Calculated properties

Compound	Symmetry	System	Functional	Remark	Result
(010)-oriented monoclinic AsAuTe surface	Cm, monoclinic	film 8.0 angstroms in thickness	r2SCAN	-	density of states within about 0.2 eV of the Fermi level 0.321 states/eV per atom
rhombohedral Ag3Al6Zn2	R-3m, rhombohedral	tin incorporated on the zinc sublattice, 1 out of 8	r2SCAN+D3(BJ)-ATM	doubtful	substitution energy 0.78 eV
trigonal OZr2	P-31m, trigonal	neutral oxygen monovacancy (site 1 of 2), calculated in a cell of 27 atoms	BEEF-vdW	doubtful: the average over energy may be far from the value at the Fermi level itself, and can even change the other way	density of states within about 0.4 eV of the Fermi level 0.552 states/eV per atom
cubic C4CoNb3	Pm-3m, cubic	-	r2SCAN	-	density of states within about 0.4 eV of the Fermi level 0.348 states/eV per atom; spin polarisation near the Fermi level 10.89 %; shear modulus (Hill average) 181.4 GPa; Young's modulus (Hill average) 451.3 GPa; largest spin moment on one atom 1.276 μB; Poisson's ratio (Hill average) 0.244
(010)-oriented monoclinic MgPt2Si2 surface	C2/m, monoclinic	film 10.3 angstroms in thickness	PBEsol	-	work function 4.47 eV
(110)-oriented LiO6Si2V clinopyroxene surface	C2/c, monoclinic	film 12.5 angstroms in thickness	MVS	-	magnetic moment 0.20 μB/atom
monoclinic Br2Cl9Ru4Se	Cm, monoclinic	two solute atoms near each other	r2SCAN+D3(BJ)	doubtful: the reference from which the result counts may be unsound	interaction energy of the pair (negative for attraction) -0.014 eV
CrPdAs	P-62m	(10-10) surface, 16.8 Å film	PBEsol+DMFT	-	calculated band gap 0.00 eV